Q: What does r2SCAN give for Vac(O)[0] (next to 1 Mg and 5 Zn) in MgZnO₂ (P2/m, monoclinic) (32-atom cell)?
A: The average outward relaxation of the first-neighbor shell around the defect is -0.069 Å and the largest host-atom relaxation distance is 0.388 Å.

Task: estimate the HSE06 result for Vac(O)[0] in Cr₂TiO₄ (C2/c, monoclinic) (28-atom cell).
Answer: average outward relaxation of the first-neighbor shell around the defect -0.089 Å and largest host-atom relaxation distance 0.126 Å

Task: estimate the PBEsol result for a neutral Sc-on-Ni antisite in ScCo2NiC (P4/mmm) (30-atom cell).
Answer: average outward relaxation of the first-neighbor shell around the defect 0.356 Å and largest host-atom relaxation distance 0.421 Å

Q: What does r2SCAN give for neutral vanadium on the Cr site (next to 2 Cr and 6 V) in V₃Cr₅ (Im3̄m, cubic) (32-atom cell)?
A: The average outward relaxation of the first-neighbor shell around the defect is 0.025 Å and the largest host-atom relaxation distance is 0.028 Å.

Task: estimate the r2SCAN result for Vac(Ir)[0] in Sr₂IrN₂ (I4/mmm, tetragonal) (25-atom cell).
Answer: average outward relaxation of the first-neighbor shell around the defect 0.328 Å and largest host-atom relaxation distance 0.328 Å

Task: estimate the r2SCAN result for Sc(Ga)[0] in Sc₁₀Ga₃Sb₃ (P6̄2m, hexagonal) (32-atom cell).
Answer: average outward relaxation of the first-neighbor shell around the defect 0.048 Å and largest host-atom relaxation distance 0.371 Å

Q: What does r2SCAN give for Vac(Ti)[0] (site 3 of 4) in Ti₈ZnSb₂ (P1̄, triclinic) (33-atom cell)?
A: The average outward relaxation of the first-neighbor shell around the defect is -0.027 Å and the largest host-atom relaxation distance is 0.183 Å.

Task: estimate the r2SCAN result for Ru(Ti)[0] (8-fold site) in Ti₃TaRu₂ (P4/mmm, tetragonal) (24-atom cell).
Answer: average outward relaxation of the first-neighbor shell around the defect 0.029 Å and largest host-atom relaxation distance 0.050 Å

Task: estimate the r2SCAN result for a neutral Ga vacancy in GaAlSe3 (R3c) (30-atom cell).
Answer: average outward relaxation of the first-neighbor shell around the defect -0.034 Å and largest host-atom relaxation distance 0.171 Å

Task: estimate the r2SCAN result for a neutral Mn-on-Sn antisite (8-fold site) in Mn2Pd7Sn3 (I4/mmm) (24-atom cell).
Answer: average outward relaxation of the first-neighbor shell around the defect -0.038 Å and largest host-atom relaxation distance 0.060 Å

Q: What does r2SCAN give for Vac(Ta)[0] (site 1 of 3) in HfTa₅C₆ (P4/mmm, tetragonal) (48-atom cell)?
A: The average outward relaxation of the first-neighbor shell around the defect is 0.041 Å and the largest host-atom relaxation distance is 0.088 Å.

Task: estimate the PBEsol result for Vac(Ba)[0] in BaAlGe (P6̄m2, hexagonal) (24-atom cell).
Answer: average outward relaxation of the first-neighbor shell around the defect 0.024 Å and largest host-atom relaxation distance 0.067 Å

Task: estimate the r2SCAN result for Vac(O)[0] (site 3 of 5) in YAgW₂O₈ (C2/m, monoclinic) (24-atom cell).
Answer: average outward relaxation of the first-neighbor shell around the defect 0.308 Å and largest host-atom relaxation distance 1.668 Å

Task: estimate the r2SCAN result for Vac(Pt)[0] in Co₂PtTe₄ (Fd3̄m, cubic) (28-atom cell).
Answer: average outward relaxation of the first-neighbor shell around the defect -0.015 Å and largest host-atom relaxation distance 0.022 Å

Q: What does r2SCAN give for Vac(Y)[0] (5-fold site) in Y₈GeSe₃S₃ (R3̄m, rhombohedral) (30-atom cell)?
A: The average outward relaxation of the first-neighbor shell around the defect is -0.009 Å and the largest host-atom relaxation distance is 0.054 Å.

Q: What does r2SCAN give for Vac(Sc)[0] in Heusler ScPd₂Pb (32-atom cell)?
A: The average outward relaxation of the first-neighbor shell around the defect is 0.106 Å and the largest host-atom relaxation distance is 0.106 Å.